Formula  Symmetry  Case  Theory  Computed smallest direct gap [eV]  experimental value
O$_{6}$PbSrTi$_{2}$  P4/mmm, #123  (001) plane strained biaxially by +1.5%, remaining dimensions unchanged  DFT (PBEsol)  1.919  -
B1 lead(II) telluride  -  ε_[001] = -1.2%, uniaxial  GW (G0W0@PBE)  1.019  unstrained PbTe (rocksalt, Fm-3m): smallest direct gap 0.32 eV (300 K)
GeSe$_{4}$Sn  P$\bar{3}$m1, #164  ε_[0001] = -2.4%, uniaxial  r2SCAN+rVV10  0.676  -
scandium orthoaluminate  R$\bar{3}$, #148  -  WC  4.602  -
AuCs$_{3}$S  P6$_{3}$/mmc, #194  -  DFT (PBEsol)  1.842  -
CdMgO$_{4}$Pb$_{2}$  I4mm, #107  -0.8% isotropic strain within the (001) plane  r2SCAN+rVV10  0.647  -
chalcopyrite copper gallium selenide  I$\bar{4}$2d, #122  ε_[001] = +0.5%, uniaxial  hybrid DFT (HSE06)  1.358  unstrained CuGaSe2 (I-42d): band gap 1.68 eV (bulk)
In4GaYN6  Cm  -  GW (G0W0@PBE)  1.098  -
2H-zinc(II) sulfide  -  +1% isotropic strain within the (10$\bar{1}$0) plane  revPBE+D3  2.512  unstrained ZnS (2H, P63mc): band gap 3.91 eV (2 K, gap at Gamma)
Mo$_{2}$STe$_{3}$  -  isolated sheet  hybrid DFT (HSE06)  1.667  -
zinc-blende GaN  F-43m  on the lattice of AlN  DFT (LDA)  2.306  unstrained GaN (zincblende, F-43m): band gap 3.3 eV (0 K, direct)
GeSi  P3m1, #156  -  mBJ  0.954  -